NbVNi4 (Pmmn) was studied in r²SCAN, where its formation enthalpy equals -0.21 eV per atom.
Within r²SCAN, In2BN2Sb (P3m1) (remark: doubtful: it includes the strain energy of another functional's geometry) is found to have a formation enthalpy of 0.20 eV per atom.
In2AlSe4 (P-42c) was studied in PET-OMat-S (machine-learned potential), where its formation enthalpy equals -0.57 eV per atom.
Within PET-MAD-S 1.6 (machine-learned potential), MoRh8 (I4/mmm) is found to have a formation enthalpy of -0.13 eV per atom.
Sc3Cu2Cd (P4/mmm) was studied in PBEsol, where its formation enthalpy equals -0.29 eV per atom.
Sr2ScBiSn2O9 (Cmmm) was studied in OFR2 (remark: doubtful: it includes the strain energy of another functional's geometry), where its formation enthalpy equals -2.27 eV per atom.
HfTaGaC (P-3m1) was studied in WC (remark: doubtful: it includes the strain energy of another functional's geometry), where its formation enthalpy equals -0.69 eV per atom.
Within r²SCAN+rVV10, Ti3Sn2S3Se7 (P3m1) is found to have a formation enthalpy of -1.00 eV per atom.
Within rev-vdW-DF2, FeGe4O4 (Ibam) is found to have a formation enthalpy of -0.86 eV per atom.
ordered SnS0.25Se0.75 (Cmmm) was studied in r²SCAN, where its formation enthalpy equals -0.40 eV per atom.
MgZnTiO4 (Cm) was studied in MACE-MPA-0+D3(BJ) (machine-learned potential), where its formation enthalpy equals -2.58 eV per atom.
Within RPA@PBEsol, Cu5Si (C2/m) (remark: doubtful: it includes the strain energy of another functional's geometry) is found to have a formation enthalpy of -0.04 eV per atom.
Within SevenNet-l3i5 (machine-learned potential), V3Nb7 (C2/m) is found to have a formation enthalpy of 0.05 eV per atom.
Within HSE06, WNb3C2N2 (P3m1) is found to have a formation enthalpy of -0.70 eV per atom.
HfAu4Zn (F-43m) was studied in HSE06 (remark: doubtful: it includes the strain energy of another functional's geometry), where its formation enthalpy equals -0.02 eV per atom.
La4H11F (Cm) was studied in r²SCAN, where its formation enthalpy equals -0.99 eV per atom.